With transition-state theory on optB88-vdW//r2SCAN+rVV10, we obtain for the reaction RuO4 → RuO3* + O* at a full inhibitor layer of N,N-dimethylaniline (bound by PhNMe2 → C8H10N* + ½ H2; 1.9 per nm²) on clean (0001) facet of Ru (1.57 nm² supercell, gas pressure 10 Pa) (remark: not checked against measurements; from a constrained structure, not a true saddle; its electronic state is in doubt; other bonds change too; the inhibitors move aside, over an unknown barrier; with estimated vibrations) a log10 of the reverse rate constant in s⁻¹ at 250 °C of -0.5.

Calculations on the reaction GaCl3 → GaCl2* + Cl* on clean (100) surface of TiN (1.16 nm² supercell, gas pressure 10 Pa) with transition-state theory on r2SCAN+rVV10 (remark: this method missed its lab check on sticking probabilities; a higher saddle may lie on the way; other bonds change too; the saddle may be that of another motion) yield a log10 of the reverse rate constant in s⁻¹ at 250 °C of 7.6.

With transition-state theory on rev-vdW-DF2//r2SCAN+rVV10, we obtain for the reaction MoCl5 → MoCl4* + Cl* at a full inhibitor layer of pyridine (bound by pyridine → C5H4N* + ½ H2; 4.7 per nm²) on bare Cu(111) (1.48 nm² cell, gas at 10 Pa) (remark: not checked against measurements; a product has no bond to the surface, and might desorb; each molecule is taken to wait as the bound ion; from a constrained structure, not a true saddle; the inhibitors move aside, over an unknown barrier; the top may be a constrained point on the way into the layer; with estimated vibrations) a log10 of the reverse rate constant in s⁻¹ at 400 °C of 7.5.

Calculations on the reaction MoCl5 → MoCl4* + Cl* at a full inhibitor layer of benzotriazole (bound by benzotriazole → C6H5N3*; 2.0 per nm²) on clean (110) facet of W (1.48 nm² supercell, gas pressure 10 Pa) with transition-state theory on rev-vdW-DF2//r2SCAN+rVV10 (remark: not checked against measurements; an unconfirmed saddle; its electronic state is in doubt; the inhibitors move aside, over an unknown barrier; with estimated vibrations) yield a log10 of the reverse rate constant in s⁻¹ at 400 °C of 9.9.

With transition-state theory on ωB97M-V//r2SCAN+rVV10, we obtain for the reaction W(CO)6 → W(CO)5* + CO on non-crystalline Al2O3 with 7.2 surface OH groups per square nanometer (1.11 nm² supercell, gas pressure 10 Pa) (remark: r2SCAN+rVV10 missed its lab check on sticking probabilities; one patch of a glass that a learned potential made; other bonds change too; the slab has a lower form) a log10 of the reverse rate constant in s⁻¹ at 250 °C of 4.8 and a log10 of the reaction probability at 250 °C of -11.0.

With transition-state theory on rev-vdW-DF2//r2SCAN+rVV10, we obtain for the reaction Mo(NtBu)2(NMe2)2 → Mo(NtBu)2(NMe2)* + NMe2* (Mo(NtBu)2(NMe2)2 = bis(tert-butylimido)bis(dimethylamido)molybdenum) at a full inhibitor layer of 3-hexyne (bound by hexyne → C6H9* + ½ H2; 3.3 per nm²), less one molecule per cell, on bare Mo(110) (1.54 nm² cell, gas at 10 Pa) (remark: not checked against measurements; a product has no bond to the surface, and might desorb; from a constrained structure, not a true saddle; with estimated vibrations) a log10 of the reverse rate constant in s⁻¹ at 250 °C of -8.6.

Calculations on the reaction [C6H6N]* + Hf(MeCp)2Me2 → Me* + [C6H6N]Hf(MeCp)2Me (Hf(MeCp)2Me2 = dimethylbis(methylcyclopentadienyl)hafnium) at a full inhibitor layer of aniline (bound by aniline + OH* → C6H6N* + H2O; 4.2 per nm²) on non-crystalline HfO2 with 6.7 surface OH groups per square nanometer (1.19 nm² supercell, gas pressure 10 Pa) with transition-state theory on r2SCAN+rVV10 (remark: not checked against measurements; a higher saddle may lie on the way; from a constrained structure, not a true saddle; one patch of a glass that a learned potential made; with estimated vibrations) yield a log10 of the reverse rate constant in s⁻¹ at 250 °C of -9.5 and a log10 of the reaction probability at 250 °C of -23.2.

Calculations on the reaction C7H5O2* + H* → PhCOOH at a full inhibitor layer of benzoic acid (bound by PhCOOH + NH2* → C7H5O2* + NH3; 4.3 per nm²) on a-Si3N4 with an areal density of 4.3 per nm² for NH2 and 4.3 per nm² for NH (1.16 nm² supercell) with transition-state theory on r2SCAN+rVV10 (remark: this method missed its lab check on layers' densities and losses; its edge-sharing tetrahedra may be unusually reactive; one patch of a glass that a learned potential made; other bonds change too; the saddle may be that of another motion; the slab has a lower form) yield a log10 of the reverse rate constant in s⁻¹ at 250 °C of 12.3.